First-principles data

crystal; system; functional; shortest Ta-H distance (center to ligand) [Å]; longest Ta-H distance (center to ligand) [Å]; smallest H-Ta-H angle [degrees]; largest H-Ta-H angle [degrees]
gaseous TaH3; name: tantalum trihydride; ωB97X-D3(BJ); 1.786; 1.806; 116; 122